Simulation summary

We ran r²SCAN on Hg2NI (space group P63/mmc) (on the lattice of Hg2NBr) and found that its conduction-band effective mass is 0.23 m_e.

We ran PBEsol on Pb3Zn2Te5 (space group Cm) (remark: doubtful: the gap is so narrow that the bands may be inverted) and found that its conduction-band effective mass is 0.29 m_e.

When Pb4Se3SrTe2 (space group Cm) is calculated with r²SCAN (remark: doubtful), the conduction-band effective mass is 0.24 m_e.

When NbF5 (niobium pentafluoride) (space group P4/n) is calculated with r2SCAN+D3(BJ) (remark: doubtful), the conduction-band effective mass is 3.00 m_e.

When SrMg2As2O8 (space group P-3) is calculated with AM05, the conduction-band effective mass is 0.48 m_e.

When BaPdS2 (space group Cmcm) (-3% biaxial strain in the (001) plane, other dimensions held) is calculated with optB88-vdW (remark: doubtful: the gap is so narrow that the bands may be inverted), the conduction-band effective mass is 0.49 m_e.

We ran optPBE-vdW on Na2PtS2 (space group Immm) (under uniaxial strain of +0.8% in the [010] direction) (remark: doubtful) and found that its conduction-band effective mass is 0.42 m_e.

We ran r²SCAN on scheelite LuNbO4 (space group I41/a) (remark: doubtful) and found that its conduction-band effective mass is 2.32 m_e.

We ran HSE06 on CdHgMg2Te4 (space group I-4) ((001) in-plane biaxial strain of +3%) and found that its conduction-band effective mass is 0.14 m_e.

When Cs2PbZn2S4 (space group C2/m) (+1.6% biaxial strain in the (001) plane) is calculated with SCAN, the conduction-band effective mass is 0.50 m_e.

When In2Se6Zn3 (space group R3) (+2.25% [11-20] uniaxial strain, lateral dimensions fixed) is calculated with r²SCAN, the conduction-band effective mass is 0.14 m_e.

When BiNaO6Pb2 (space group C2/m) is calculated with r²SCAN, the conduction-band effective mass is 0.56 m_e.